At the HSE06 level, ordered Sr0.5Ca0.5Si2 (I-4m2) shows a calculated VBM–CBM gap of 0.00 eV.
According to optB88-vdW, L12 TiAl3 (Pm-3m) has an average DOS within approximately ±0.4 eV of the Fermi level of 0.536 states/eV per atom.
At the MACE-MPA-0 (machine-learned potential) level, a neutral vacant Ca site (Va_Ca) in SnCaSr2Te4 (P2/m) (32-atom simulation cell, with respect to the elemental phases) shows a formation energy E_f of 3.86 eV.
At the r2SCAN level, ordered Sn1.5Si3.5C (Cm) (remark: doubtful: it includes the strain energy of another functional's geometry) shows a formation enthalpy of 0.28 eV/atom.